Calculated properties

the reaction in which peracetic acid oxidizes the Si–Ge bond of the SiGe model cluster SiF3–Ge(GeH3)3 in water (3 further explicit waters, etchant at 1 mol/L, multistep oxidation) was studied in LC-ωPBE-D3(BJ)/SMD//B3LYP-D4 (remark: this method missed its lab check), where its ΔG of the reactant complex vs. separated reactants (25 °C) equals 28.4 kJ/mol, its relative Gibbs energy of TS1 (Si-O bond forming and H transfer, 25 °C, separated reactants taken as zero) equals 35.3 kJ/mol, its Gibbs free energy of the first intermediate (adduct) relative to the separated reactants at 25 °C equals 27.7 kJ/mol, its ΔG of TS2 vs. separated reactants (Si–O formation, 25 °C) equals 52.2 kJ/mol, its Gibbs free energy of the second intermediate (adduct) relative to the separated reactants at 25 °C equals 24.5 kJ/mol and its Gibbs energy of the third transition state relative to the separated reactants (Ge-O forms, Si-Ge breaks and O-O breaks, 25 °C) equals 55.3 kJ/mol.
Within r2SCAN, a vacancy–B defect pair (Va_N–B_Ga) in wurtzite GaN (net spin 1 μB at charge +2 and 0 μB at charge +1, in a metastable form at charge +1) (remark: one charge is never the lowest (negative U); this method missed its lab check) is found to have an ε(+1/+2) − Ev of 0.14 eV and an Ec − ε(+1/+2) of 2.23 eV.
Within r2SCAN, a Ga atom (bonded to 5 O; to 4 O without the defect; 3.33 Å from the defect) at interstitial H (charge -1; as a hydroxyl; nearest metals Zn at 2.5 Å, Ga at 2.5 Å, Ga at 2.5 Å, Ga at 2.6 Å and Ga at 2.8 Å) in amorphous gallium-zinc oxide (5:1 Ga:Zn) (remark: such values missed their lab check; a learned potential made the glass; metals trap two of the electrons; includes a lasting rearrangement of the glass) is found to have a ⁷¹Ga quadrupole coupling C_Q (eQV_zz/h) of 8.6 MHz and an asymmetry ηQ of the quadrupole coupling tensor of 0.49.
Within r2SCAN+rVV10, the etch step (*N)3SiF + HF(g) → (*N)2SiF2 + *NH (HF breaking the Si-N back bond, with a neighbouring group of the surface as the proton's relay) on β-Si3N4(10-10) with NH2 and NH coverages of 4.5 and 4.5 nm⁻² (1.32 nm² cell) (remark: not checked against measurements) is found to have a reactant adsorption energy (negative if bound) of -0.95 eV, an energy change on forming the product from the separated reactants of -0.45 eV and a net energy change from non-interacting reactants to product at the preferred site among those tested of -0.69 eV.